Simulation summary

non-crystalline silicon boron oxynitride (B/(Si+B) = 0.35, N/(N+O) = 0.21)
functional: r2SCAN+rVV10
remark: a learned potential made the glass
ρ: 2.250 g/cc
modulus of elasticity: 70.6 GPa
mean cation coordination number: 3.62
average nearest-neighbor bond length: 1.578 angstrom
ΔE_f: -2.36 eV per atom

non-crystalline silicon-carbon-hydrogen (28 at.% Si, 55 at.% C and 17 at.% H, mass density 2.582 g cm⁻³)
functional: r2SCAN+rVV10
remark: a learned potential made the glass
modulus of elasticity: 237 GPa
average nearest-neighbor bond length: 1.793 angstrom
ΔE_f: 0.274 eV per atom
hydrostatic stress (compression positive): 2.4 GPa

non-crystalline Hf0.36Al0.24Ti0.23Si0.17O1.88
functional: r²SCAN
remark: a learned potential made the glass
low-frequency dielectric constant: 15.5

non-crystalline Te0.65Ge0.22Se0.13
functional: r2SCAN+rVV10
remark: a learned potential made the glass
ρ: 5.276 g/cc
modulus of elasticity: 18.3 GPa
mean coordination number: 2.52
average nearest-neighbor bond length: 2.645 angstrom
ΔE_f: 0.0283 eV per atom

amorphous Ge40Se46S14
functional: r2SCAN+rVV10
remark: a learned potential made the glass
ρ: 4.138 g/cc
modulus of elasticity: 22.0 GPa
mean coordination number: 2.77
average nearest-neighbor bond length: 2.376 angstrom
ΔE_f: -0.195 eV per atom

non-crystalline Se0.54Ga0.2Ge0.14Si0.12
functional: r2SCAN+rVV10
remark: a learned potential made the glass
ρ: 4.388 g/cc
modulus of elasticity: 32.7 GPa
mean coordination number: 3.10
average nearest-neighbor bond length: 2.432 angstrom
ΔE_f: -0.369 eV per atom

non-crystalline hafnium aluminum lanthanum oxynitride (Al/(Hf+Al+La) = 0.4, La/(Hf+Al+La) = 0.13, N/(N+O) = 0.27)
functional: r2SCAN with HSE06's shift
remark: a learned potential made the glass
calculated optical band gap (Tauc): 3.99 eV
refractive index at a wavelength of 633 nm: 2.100

non-crystalline Se0.68As0.22Ag0.1
functional: r2SCAN with HSE06's shift
remark: a learned potential made the glass
refractive index at a wavelength of 1550 nm: 3.146

amorphous Ta54Nb21Zr15Hf10 oxide
functional: r2SCAN+rVV10
remark: a learned potential made the glass
ρ: 6.833 g/cc
modulus of elasticity: 98.2 GPa
mean cation coordination number: 5.91
average nearest-neighbor bond length: 2.012 angstrom
ΔE_f: -3.13 eV per atom

non-crystalline Ge0.45Se0.4Si0.15
functional: r2SCAN with HSE06's shift
remark: a learned potential made the glass; this method failed a lab check: Tauc gap, between like materials
calculated optical band gap (Tauc): 0.899 eV

amorphous B60Li25Si15 oxide
functional: r²SCAN
remark: a learned potential made the glass
low-frequency dielectric constant: 4.85

non-crystalline Te0.87P0.13
functional: r2SCAN+rVV10
remark: a learned potential made the glass
ρ: 5.483 g/cc
modulus of elasticity: 18.5 GPa
mean coordination number: 2.33
average nearest-neighbor bond length: 2.749 angstrom
ΔE_f: 0.142 eV per atom